Simulation summary

compound, space group, functional, total magnetic moment per atom [μ_B/atom]
Ta2CP, P6_3/mmc, r²SCAN, 0.00
Pt3P2S8, P-3m1, r²SCAN+D4, 0.00
WSeBr4, I4, r²SCAN+D4, 0.00
K2NbO3(OH), Cm, GGA-PBEsol, 0.00
Ag3AsBr6, C2/m, r²SCAN, 0.00
NaTl3F4, R-3m, GGA-PBE, 0.00
LiPdCd2, Fm-3m, GGA-PBEsol, 0.00
Sc2RuZn, Fm-3m, r²SCAN, 0.00